Computed values

formula & case & theory & remark & interaction energy ΔE$_{int}$ at 0.7 Å [eV] & interaction energy ΔE$_{int}$ at 0.8 Å [eV] & interaction energy ΔE$_{int}$ at 0.9 Å [eV] & interaction energy ΔE$_{int}$ at 1 Å [eV] & interaction energy ΔE$_{int}$ at 1.1 Å [eV] & interaction energy ΔE$_{int}$ at 1.2 Å [eV] \\
\hline
Li–Co pair (neutral atoms, isolated) & lowest electronic state found, relative to the separate atoms & scalar-relativistic LDA & not checked against measurements & 56.54 & 31.73 & 17.73 & 10.02 & 5.876 & 3.226 \\